Computed values

Er$_2$MgCo$_2$ (space group No. 65) by r²SCAN => V/N 21 Å³/atom
NaBiF6 (sodium hexafluorobismuthate) (space group R-3) by HSE06 => theoretical direct band gap 5.34 eV
Ba$_2$Pt$_2$SiP (space group No. 4), (101) face by r²SCAN => surface energy σ 0.8 J m⁻²
Li10MgCd2H16 (space group R-3m) by r²SCAN => heat of formation -0.3 eV/atom
Ba$_3$Se$_4$I$_2$ (space group No. 15) by r2SCAN+rVV10 => mass density 5.05 g cm⁻³, energy above the convex hull of competing phases -6 meV/atom, cohesive energy (E$_{coh}$) 4.07 eV/atom
zinc-doped GaAs with a dopant concentration of 10^18.1 cm⁻³, annealed at 500 °C after growth at 750 °C, an anion share of 0.2 and a hydrogen partial pressure of 10^−2 bar by HSE (33% exact exchange) defect and phase energies in mass action (remark: in holes, at the solubility limit) => log10 of the doping limit in cm⁻³ 19.42
CsCu(OH)$_2$ (space group No. 14) by HSE06 => theoretical direct band gap 4.74 eV
Rb5GdO4 (space group P21/m) by r²SCAN => mass density 4.66 g cm⁻³, energy above the convex hull of competing phases 1 meV/atom, cohesive energy (E$_{coh}$) 3.69 eV/atom